Simulation summary

When Al₂BaO₇Sb₂ [R32] (uniaxial strain ε = -1.2% along [112̄0]) is calculated with TPSSh, the theoretical smallest direct gap is 4.376 eV.

We ran PBEsol on LiSb3O4I2 [Amm2] and found that its elastic Debye temperature is 270.8 K.

When AlAu₂ [I4/mcm] (in the Au₂In lattice) is calculated with HSE06, the theoretical band gap is 0.00 eV. Experiment gives unstrained AlAu2 (phase not stated) a band gap of 0 eV (metallic, no gap).

When OsPt5 [Cmmm] is calculated with r2SCAN+rVV10, the energy of formation is 0.09 eV/atom.